- wurtzite GaN (P63mc, no. 186), Mo(i) defect, charge +1, spin 1/2, about C3v symmetry, nucleus: Ga with 4 N at 1.92 to 2.00 Å and 1 Mo at 2.69 Å, 2.69 Å from the atom with the most spin, mean of 3 alike: r2SCAN on HSE06 geometries (remark: the sign means little, as η is near 1) quadrupole coupling eQVzz/h of ⁶⁹Ga -14.8 MHz